Calculated properties

With PET-MAD-S 1.6 (machine-learned potential), we obtain for Cs3O2S2V (Imm2, orthorhombic) a frequency of the lowest Γ-point optical mode (negative values denote imaginary frequencies) of -34.61 cm-1.
Calculations on Co3Si5Ta (I-4m2, tetragonal) with GGA-PBEsol yield a frequency of the lowest Γ-point optical mode (negative values denote imaginary frequencies) of 117.7 cm-1.
Calculations on MnCo4Ga5 (P4/mmm) with PET-OMat-S (machine-learned potential) yield a frequency of the lowest Γ-point optical mode (negative values denote imaginary frequencies) of 65.78 cm-1.
With GGA-PBEsol, we obtain for AlV3W2 (P4/mmm, tetragonal) a frequency of the lowest Γ-point optical mode (negative values denote imaginary frequencies) of 106.3 cm-1.
Calculations on Mg6SSe5 (P-62m, hexagonal) with MACE-MPA-0 (machine-learned potential) yield a frequency of the lowest Γ-point optical mode (negative values denote imaginary frequencies) of 111.1 cm-1.
With GGA-PBEsol, we obtain for Al2GaIn2P5 (I-4m2, tetragonal) a frequency of the lowest Γ-point optical mode (negative values denote imaginary frequencies) of 58.21 cm-1.
With SevenNet-0+D3(BJ) (machine-learned potential), we obtain for F5GdSr (P4/mmm, tetragonal) a frequency of the lowest Γ-point optical mode (negative values denote imaginary frequencies) of 54.33 cm-1.
Calculations on PbSi2SnTi4 (P2/m, monoclinic) with MACE-MPA-0 (machine-learned potential) yield a frequency of the lowest Γ-point optical mode (negative values denote imaginary frequencies) of 38.59 cm-1.
Calculations on Au4B4SSe6Te (P1, triclinic) with PET-OMAD-S (machine-learned potential) yield a frequency of the lowest Γ-point optical mode (negative values denote imaginary frequencies) of 29.99 cm-1.
Calculations on Cl6Hf2Na (P-31m, trigonal) with GGA-PBEsol yield a frequency of the lowest Γ-point optical mode (negative values denote imaginary frequencies) of -113.0 cm-1.
With GGA-PBEsol, we obtain for Al3Ga2InN6 (P3m1, trigonal) (-2.25% biaxial strain in the (0001) plane) a frequency of the lowest Γ-point optical mode (negative values denote imaginary frequencies) of 68.20 cm-1.
Calculations on BiOS2Sc (P4/nmm, tetragonal) with MACE-MPA-0 (machine-learned potential) yield a frequency of the lowest Γ-point optical mode (negative values denote imaginary frequencies) of 26.86 cm-1.
Calculations on Ag2Au6BiSb (C2, monoclinic) with PET-OMAD-S (machine-learned potential) yield a frequency of the lowest Γ-point optical mode (negative values denote imaginary frequencies) of 31.78 cm-1.
Calculations on AgBrCuI (P3m1, trigonal) with GGA-PBEsol yield a frequency of the lowest Γ-point optical mode (negative values denote imaginary frequencies) of 27.20 cm-1.
Calculations on CdGa2La2Zn (P-3m1, trigonal) with MACE-MPA-0 (machine-learned potential) yield a frequency of the lowest Γ-point optical mode (negative values denote imaginary frequencies) of -71.48 cm-1.
With EAM (force field), we obtain for L12 titanium trialuminide (-3% uniaxial strain along [110]) a frequency of the lowest Γ-point optical mode (negative values denote imaginary frequencies) of 221.5 cm-1.
Calculations on AgAuBi2Sr2 (P-4m2, tetragonal) with GGA-PBEsol yield a frequency of the lowest Γ-point optical mode (negative values denote imaginary frequencies) of 47.35 cm-1.
Calculations on B4N5Sc (I-4, tetragonal) with GGA-PBEsol yield a frequency of the lowest Γ-point optical mode (negative values denote imaginary frequencies) of 294.2 cm-1, a direction-averaged optical dielectric constant of 6.203, a direction-averaged n(0) of 2.491 and a birefringence (n_e − n_o) of 0.049.
With PET-MAD-S 1.6 (machine-learned potential), we obtain for CsHPb (P21/m, monoclinic) a frequency of the lowest Γ-point optical mode (negative values denote imaginary frequencies) of 46.07 cm-1.
Calculations on AgAl2Cu2Pt3 (Pmmm, orthorhombic) with MACE-MPA-0 (machine-learned potential) yield a frequency of the lowest Γ-point optical mode (negative values denote imaginary frequencies) of 61.86 cm-1.
Calculations on Ba3CdO4 (Amm2, orthorhombic) with GGA-PBEsol yield a frequency of the lowest Γ-point optical mode (negative values denote imaginary frequencies) of -162.5 cm-1, an onset of the high-absorption region (α ≥ 10/μm) of 2.386 eV, an optical reflectivity at a wavelength of 589 nm of 18.10 %, an index of refraction n for 589 nm light of 2.428, an optical constant k at λ = 589 nm of 0.329 and an index of refraction n for 193 nm light of 2.143.
Calculations on Cd3S2Te2Zn (Pmm2, orthorhombic) with GGA-PBEsol yield a frequency of the lowest Γ-point optical mode (negative values denote imaginary frequencies) of 27.45 cm-1.
With PET-OMat-S (machine-learned potential), we obtain for CCaRu (P4/nmm, tetragonal) a frequency of the lowest Γ-point optical mode (negative values denote imaginary frequencies) of 78.91 cm-1.
With PET-OMat-S (machine-learned potential), we obtain for Mo3Pt5 (Pmm2, orthorhombic) a frequency of the lowest Γ-point optical mode (negative values denote imaginary frequencies) of 78.84 cm-1.
With PET-OMat-S (machine-learned potential), we obtain for Ni2O6ScTa (R3, rhombohedral) a frequency of the lowest Γ-point optical mode (negative values denote imaginary frequencies) of 146.7 cm-1.
With GGA-PBEsol, we obtain for Au2CuSn (Fm-3m, cubic) (at 6 GPa) a frequency of the lowest Γ-point optical mode (negative values denote imaginary frequencies) of 91.54 cm-1.
Calculations on CIn2N2O2 (P63/mmc, hexagonal) with GGA-PBEsol yield a frequency of the lowest Γ-point optical mode (negative values denote imaginary frequencies) of 18.73 cm-1, a direction-averaged optical dielectric constant of 4.854, a direction-averaged n(0) of 2.203 and a birefringence (n_e − n_o) of 0.472.
With MACE-MPA-0 (machine-learned potential), we obtain for Ni5Ag3In4 (P3m1) a frequency of the lowest Γ-point optical mode (negative values denote imaginary frequencies) of 34.65 cm-1.
With PET-OMAD-S (machine-learned potential), we obtain for GeInSb (R3m, rhombohedral) a frequency of the lowest Γ-point optical mode (negative values denote imaginary frequencies) of 45.18 cm-1.
With GGA-PBEsol, we obtain for ordered NiSi0.5Ge0.5 (Fm-3m, cubic) (at 12 GPa) a frequency of the lowest Γ-point optical mode (negative values denote imaginary frequencies) of 153.7 cm-1.
Calculations on HfNb2O6 (C2/c, monoclinic) with MACE-MPA-0 (machine-learned potential) yield a frequency of the lowest Γ-point optical mode (negative values denote imaginary frequencies) of 62.14 cm-1.
Calculations on CoHf2Ir2MoSi3 (Amm2, orthorhombic) with MACE-MPA-0 (machine-learned potential) yield a frequency of the lowest Γ-point optical mode (negative values denote imaginary frequencies) of 80.58 cm-1.